Computed values

compound; system; theory; remark; result
cation-deficient rocksalt GaN with 12.5% Ge and 4.17% compensating vacancies on the cation sublattice; stress-free, Ga40Ge6N48 SQS supercell, one configuration; DFT-PBEsol; not checked against measurements; lattice constant a 4.225 Å
wurtzite AlN with 8.33% Y on the cation sublattice, the Y atoms filling neighboring basal planes in turn; Al44Y4N48 supercell, zero stress; r2SCAN+rVV10; not checked against measurements; "lattice constant a 3.159 Å; lattice constant c 5.052 Å"
anatase TiO2 with 2 Al for Ti and 1 Mo for Ti in 8 formula units; lowest arrangement found, stress-free, space group Cm, the ideal anatase cell's axes a ≤ b; r2SCAN+rVV10; not checked against measurements; "lattice constant a 3.738 Å; lattice constant b 3.751 Å; lattice constant c 9.442 Å; volume per formula unit 33.09 Å³; largest deviation of a cell angle from 90° 0.1 degrees"
perovskite-type SrTiO3 in which barium replaces 1 of the strontium atoms in 4 formula units; (110)-oriented film under +2% biaxial strain, space group Pm, pseudocubic axes with a ≤ b; r2SCAN+rVV10; "not checked against measurements; for one orientation of the dopants"; "lattice constant a 3.944 Å; lattice constant b 3.944 Å; lattice constant c 4.003 Å; volume per formula unit 62.25 Å³; mean bond angle at the anions that join octahedra 172.4 degrees; largest deviation of a cell angle from 90° 1.7 degrees"
perovskite CaTiO3; (001) film clamped to the lattice of SrRuO3, space group Pmn21, pseudocubic axes a ≤ b; r2SCAN+rVV10; not checked against measurements; "lattice constant a 3.910 Å; lattice constant b 3.910 Å; lattice constant c 3.747 Å; volume per formula unit 57.28 Å³; mean bond angle at the anions that join octahedra 154.0 degrees"
Pca2₁ HfO2 with 12.5% La on cation sites, compensated by vacancies on 3.12% of O sites; (111) film, 0% biaxial strain, one Hf28La4O62 SQS; r2SCAN+rVV10; not checked against measurements; "lattice constant a 5.259 Å; lattice constant b 5.092 Å; lattice constant c 5.155 Å"
AlN:Y (41.7 cat%), layered hexagonal structure with the layers fixed flat; stress-free, Al28Y20N48 SQS supercell, one configuration; DFT-r2SCAN; not checked against measurements; "lattice constant a 3.594 Å; lattice constant c 4.639 Å"
wurtzite ZnO with 25% Mg on the cation sublattice, the Mg atoms filling neighboring basal planes in turn; Zn36Mg12O48 supercell, zero stress; DFT-HSE06; not checked against measurements; "lattice constant a 3.257 Å; lattice constant c 5.184 Å"